crystal, symmetry, functional, bulk modulus [GPa]
In2Sn2O7, Fd-3m, r2SCAN, 187